a-InGaZnO4 (low density, 4.75 g/cc), O atom (neighbours Ga at 1.86 Å (which has 4 O), Zn at 1.99 Å (4 O), In at 2.34 Å (6 O), In at 2.44 Å (5 O); 2.9 Å from the defect) at an O vacancy holding one H (charge -1; as H on metal; the missing O was bonded to 2 In and 1 Zn; nearest metals Zn at 1.8 Å, In at 2.3 Å, In at 2.3 Å, Ga at 3.2 Å and Ga at 3.7 Å) by HSE06 ΔSCF on r2SCAN geometries (remark: not checked against measurements; a learned potential made the glass; metals trap two of the electrons, and in HSE06 such forms are almost never as stable as charge +1; without the cell's charged background, about 0.2 eV higher per unit of positive charge) → ΔBE(O 1s) relative to the O mean in the defect-free film -0.61 eV
clean Ru(0001), O atom (bonded to H and C, and to Ru of the surface) of intact adsorbed MeOH, coverage 0.99 × 10¹⁴ cm⁻² by PBEsol ΔSCF on r2SCAN+rVV10 geometries (remark: not checked against measurements) → core-level O 1s binding-energy shift (relative to O bonded to H and C in gaseous MeOH, after adding the adsorbate-free surface's work function) -0.95 eV
α-cristobalite SiO2(101) with 4.9 single silanols per nm², O atom (in CHNO; bonded to C; accepting 2 H bonds from O) of reacted HNCO (turned into CH2NO2 (with OH from the slab, on Si)), coverage 0.61 per nm² by PBEsol ΔSCF on r2SCAN+rVV10 geometries (remark: not checked against measurements; other products may be lower) → O 1s XPS chemical shift referenced to the O atom bonded to C in the free HNCO molecule -2.45 eV
amorphous In-Ga-Zn-O (In:Ga:Zn = 2:2:1), O atom (of a hydroxyl; neighbours Ga at 2.02 Å (which has 5 O), Zn at 2.07 Å (4 O), In at 2.48 Å (6 O); H at 0.979 Å; 0.98 Å from the defect) at interstitial H (charge +1; as a hydroxyl; nearest metals Ga at 2.5 Å, Zn at 2.6 Å, In at 2.8 Å, In at 2.8 Å and In at 3.0 Å) by HSE06 ΔSCF on r2SCAN geometries (remark: a learned potential made the glass; without the cell's charged background, about 0.2 eV higher per unit of positive charge) → ΔBE(O 1s) relative to the O mean in the defect-free film 1.72 eV
(-111)-oriented monoclinic HfO2 after surface hydroxylation (2.3 × 10¹⁴ terminal and 2.3 × 10¹⁴ bridging OH groups/cm²), O atom (bonded to C, and to Hf of the surface) of intact adsorbed benzaldehyde, coverage 0.76 × 10¹⁴ cm⁻² by r2SCAN ΔSCF on r2SCAN+rVV10 geometries (remark: not checked against measurements) → core-level O 1s binding-energy shift (relative to O bonded to C in gaseous benzaldehyde) 0.57 eV, initial-state part of the O 1s shift (relative to O bonded to C in gaseous benzaldehyde) 1.88 eV, final-state (screening) part of the O 1s shift (relative to O bonded to C in gaseous benzaldehyde) -1.31 eV
all-amorphous Al2O3-on-InGaZn4O7 stack, O atom (bonded to 2 Al at 1.83 to 2.03 Å and 2 Zn at 1.96 to 2.00 Å; bonded to the added Al; 0.6 Å into the amorphous InGaZn4O7 from the interface) at Al on Zn's site with added H (charge +2; 2.2 Å into the amorphous InGaZn4O7 from the interface) in a stack by HSE06 ΔSCF (remark: atoms' shifts narrowly missed their lab check; one small model of the interface; includes a wider rearrangement of the stack) → O 1s binding energy shift with respect to the same atom without the defect 1.02 eV
SiO2 on the polar faces of 4H-SiC, O atom (bonded to 1 H at 0.96 Å and 1 Si at 1.60 Å with an angle of 119°; 4.8 Å from the defect's centre; 3.5 Å into the amorphous SiO2 from the interface at the Si face (0001) of 4H-SiC) at an O vacancy (charge 0; 3.8 Å into the amorphous SiO2 from the interface at the C face (000-1) of 4H-SiC) in a stack by r2SCAN ΔSCF on HSE06 geometries (remark: atoms' shifts narrowly missed their lab check; one small model of the interface) → O 1s chemical shift from the average binding energy in the bulk-like region of the amorphous SiO2 in the absence of the defect -0.30 eV